crystal & system & theory & remark & shortest bond length Ru-Al [Å] & longest bond length Ru-Al [Å] & shortest bond length Ru-Ru [Å] & longest bond length Ru-Ru [Å] & bond length Ru-C (to the adsorbate) [Å] \\
\hline
bare RuAl (110) substrate & surface Ru atom (bonded to 6 Al and 4 Ru, and to C of the adsorbate; 0.1 Å above the adsorbate-free surface's top heavy atom; one of 2 alike) beside reacted Cr(CO)6 (split into C5CrO5 (on Al and Ru) and CO (on Al and Ru)), adsorbed at a surface density of 1.00 × 10¹⁴ per cm² & r²SCAN+rVV10 & other products may be lower & 2.55 & 2.67 & 2.90 & 3.07 & 2.13 \\